We ran DFT-r2SCAN on CuScS<sub>2</sub> in Pnma (at 300 K) and found that its lattice thermal conductivity κ<sub>L</sub> is 2.1 W/mK, its lattice thermal conductivity without isotope scattering is 2.1 W/mK, its lattice thermal conductivity of a polycrystal with 100 nm grains is 1.5 W/mK, its lattice thermal diffusivity (D<sub>lat</sub>) is 1.0 mm²/s, its volumetric heat capacity at constant volume is 2.08 MJ/(m³ K) and its mode-heat-capacity-weighted average anharmonic linewidth as a percentage of frequency is 4.3.
We ran DFT-r2SCAN on AgPd2(PO4)2 in Fddd (at 600 K) and found that its lattice thermal conductivity κ<sub>L</sub> is 2.7 W/mK, its lattice thermal conductivity without isotope scattering is 2.7 W/mK, its lattice thermal conductivity of a polycrystal with 100 nm grains is 2.1 W/mK, its lattice thermal diffusivity (D<sub>lat</sub>) is 0.88 mm²/s, its volumetric heat capacity at constant volume is 3.09 MJ/(m³ K) and its mode-heat-capacity-weighted average anharmonic linewidth as a percentage of frequency is 3.7.
We ran DFT-r2SCAN on Sr<sub>3</sub>Al<sub>2</sub>N<sub>4</sub> in Pnna (at 600 K) and found that its lattice thermal conductivity κ<sub>L</sub> is 2.3 W/mK, its lattice thermal conductivity without isotope scattering is 2.3 W/mK, its lattice thermal conductivity of a polycrystal with 100 nm grains is 2.1 W/mK, its lattice thermal diffusivity (D<sub>lat</sub>) is 0.92 mm²/s, its volumetric heat capacity at constant volume is 2.46 MJ/(m³ K) and its mode-heat-capacity-weighted average anharmonic linewidth as a percentage of frequency is 3.9.
We ran DFT-r2SCAN on RbBe2(BO3)F2 in R-3c (at 300 K) and found that its lattice thermal conductivity κ<sub>L</sub> is 3.5 W/mK, its lattice thermal conductivity without isotope scattering is 3.6 W/mK, its lattice thermal conductivity of a polycrystal with 100 nm grains is 3.3 W/mK, its lattice thermal diffusivity (D<sub>lat</sub>) is 1.7 mm²/s, its volumetric heat capacity at constant volume is 2.07 MJ/(m³ K) and its mode-heat-capacity-weighted average anharmonic linewidth as a percentage of frequency is 3.9.